Computed values

r2SCAN shifted to the HSE06 gap gives Gd2(CN2)NBr (Cmmm, no. 65) a photon energy at which the direct absorption coefficient reaches 1 μm⁻¹ of 3.51 eV, a calculated optical absorption onset relative to E_g of 0.75 eV, a photon energy at which the direct absorption coefficient reaches 10 μm⁻¹ of 4.24 eV, a direct absorption coefficient at 589 nm of 0.00 per μm and an ideal solar cell efficiency for a 0.5 μm thick absorber with direct absorption only of 1.5 %. r2SCAN predicts that PrMn4Al8 (I4/mmm, no. 139) has a ρ × λ (worst axis) of 31.8 ×10⁻¹⁶ Ω m². r2SCAN predicts that MoCo2Ru (P4/mmm, no. 123) has a mean atoms-in-molecules (AIM) basin volume for Mo of 12.9 Å^3, a mean atoms-in-molecules (AIM) basin volume for Co of 11.1 Å^3 and a mean atoms-in-molecules (AIM) basin volume for Ru of 14.9 Å^3. HSE06 predicts that K4CePa3N8 (R-3m, no. 166) has a largest absolute integrated magnetization in any N atomic sphere of 0.14 μB and a largest absolute integrated magnetization in any Ce atomic sphere of 0.13 μB.